When CaReN$_3$ (C2/c, #15) is calculated with DFT (r2SCAN), the m$_e$* is 2.50 m₀.
We ran r2SCAN+rVV10 on C$_6$H$_6$N$_2$O (P2$_1$/c, #14) and found that its m$_e$* is 4.30 m₀.
When TlRaIO$_6$ (P312, #149) is calculated with DFT (r2SCAN), the m$_e$* is 0.45 m₀.
When Ba$_3$GdInS$_6$ (R$\bar{3}$c, #167) is calculated with r2SCAN+rVV10, the m$_e$* is 0.90 m₀.
When C$_{15}$H$_{11}$ClO$_4$ (P2$_1$, #4) is calculated with r2SCAN+rVV10, the m$_e$* is 6.90 m₀.
When GdTeBr (Pmmn, #59) is calculated with r2SCAN+rVV10, the m$_e$* is 3.00 m₀.
We ran DFT (r2SCAN) on CsAlH4 (Pnma) and found that its m$_e$* is 1.10 m₀.
When AcHF$_4$ (Cmcm, #63) is calculated with DFT (r2SCAN), the m$_e$* is 0.59 m₀.
When CoGeSe (P2$_1$, #4) is calculated with DFT (r2SCAN), the m$_e$* is 1.60 m₀.
We ran r2SCAN+U on CoAlPaO6 (P312) and found that its m$_e$* is 14.00 m₀.
When Cs$_2$SeBr$_2$F$_4$ (I4/mmm, #139) is calculated with r2SCAN+rVV10, the m$_e$* is 0.33 m₀.
We ran DFT (r2SCAN) on Ca$_3$Gd$_4$O$_9$ (R3, #146) and found that its m$_e$* is 1.40 m₀.
We ran r2SCAN+rVV10 on AgCuGa$_2$Te$_2$Se$_2$ (C2, #5) and found that its m$_e$* is 0.09 m₀.
When Tl(BF4)F (P-1) is calculated with DFT (r2SCAN), the m$_e$* is 3.10 m₀.
We ran r2SCAN+rVV10 on C$_{34}$H$_{42}$Si$_4$ (P$\bar{1}$, #2) and found that its m$_e$* is 2.30 m₀.
When AgNpCl6 (R-3) is calculated with r2SCAN+rVV10, the m$_e$* is 5.80 m₀.
When ordered HgSe$_{0.25}$S$_{0.75}$ (Pmn2$_1$, #31) is calculated with HSE06+SOC, the m$_e$* is 0.05 m₀.
We ran r2SCAN+rVV10 on tungsten disulphide (WS$_2$) (P$\bar{6}$m2, #187) and found that its m$_e$* is 0.65 m₀.
We ran r2SCAN+rVV10 on Rb$_2$LiAlAs$_2$ (Ibam, #72) and found that its m$_e$* is 0.20 m₀.
When YZn$_3$P$_3$ (P6$_3$/mmc, #194) is calculated with DFT (r2SCAN), the m$_e$* is 0.53 m₀.
When Gd2(C2O4)(HPO3)2·4H2O (P-1) is calculated with DFT (r2SCAN), the m$_e$* is 18.00 m₀.
When RbAgTiCl$_6$ (P312, #149) is calculated with r2SCAN+rVV10, the m$_e$* is 7.90 m₀.
We ran DFT (r2SCAN) on Li$_3$ScP$_2$ (P$\bar{3}$m1, #164) and found that its m$_e$* is 0.43 m₀.
When RbHg2RuBr8 (P-1) is calculated with r2SCAN+rVV10, the m$_e$* is 7.10 m₀.